First-principles data

[transition-state theory on r²SCAN+rVV10] bare TiN(100), reaction Mo(PhEt)2 → C16H19Mo* + H* (by C-H scission, on the surface's metal atoms; Mo(PhEt)2 = bis(ethylbenzene)molybdenum) at a full inhibitor layer of 3-hexyne (bound by hexyne → C6H9* + ½ H2; 2.8 per nm²), less one molecule per cell,, 1.78 nm² cell, gas at 10 Pa (remark: not checked against measurements; a spectator ligand has slipped on or left its metal; an unconfirmed saddle; with estimated vibrations): log10 of the reverse rate constant in s⁻¹ (250 °C) = 10.6
[transition-state theory on rev-vdW-DF2//r²SCAN+rVV10] bare Ru(0001), reaction HfCl4 → HfCl3* + Cl* at a full inhibitor layer of butanoic acid (bound by nPrCOOH → C4H7O2* + ½ H2; 6.3 per nm²), less one molecule per cell,, 1.57 nm² cell, gas at 10 Pa (remark: not checked against measurements; from a constrained structure, not a true saddle; includes a rearrangement of the surface; the inhibitors move aside, over an unknown barrier; the top may be a constrained point on the way into the layer; with estimated vibrations): log10 of the reverse rate constant in s⁻¹ (250 °C) = -9.2
[transition-state theory on optB88-vdW//r²SCAN+rVV10] amorphous HfO₂ with 6.7 OH/nm², reaction [C6H5N]H* + Hf(NEtMe)4 → [C6H5N]Hf(NEtMe)3* + HNEtMe (Hf(NEtMe)4 = tetrakis(ethylmethylamido)hafnium) at a full inhibitor layer of aniline (bound by aniline + OH* → C6H6N* + H2O; 4.2 per nm²), less one molecule per cell,, 1.19 nm² cell, gas at 10 Pa (remark: not checked against measurements; one patch of a glass that a learned potential made; with estimated vibrations): log10 of the reverse rate constant in s⁻¹ (250 °C) = 13.0, Arrhenius activation energy of desorption of the gaseous product (250 °C) = 0.19 eV, log10 of the rate constant of desorption of the gaseous product in s⁻¹ (250 °C) = 11.1, log10 of the reaction probability per collision (250 °C) = -7.1
[transition-state theory on rev-vdW-DF2//r²SCAN+rVV10] bare W(110), reaction MoOF4 → MoOF3* + F* at a full inhibitor layer of acetylacetone (enol) (bound by Hacac → C5H7O2* + ½ H2; 2.7 per nm²), 1.48 nm² cell, gas at 10 Pa (remark: not checked against measurements; other bonds change too; with estimated vibrations): log10 of the reverse rate constant in s⁻¹ (400 °C) = 5.1